First-principles data

Q: What does MGGAC give for a (11-20)-oriented rhombohedral HfTiV2N4 surface (R3m, No. 160) (7.5 Å film)?
A: The N(E) within ~0.2 eV of E_F is 0.477 states/eV per atom.

Task: estimate the HSE result for monoclinic Au7Cd2Ga2 (C2/m, No. 12).
Answer: calculated band-gap energy 0.00 eV

Q: What does r²SCAN give for tetragonal Cr5Ir4 (I4/mmm, No. 139)?
A: The N(E) within ~0.4 eV of E_F is 1.165 states/eV per atom.

Task: estimate the DFT-LDA result for orthorhombic Y4As3Te (Pmmm, No. 47).
Answer: N(E) within ~0.4 eV of E_F 0.248 states/eV per atom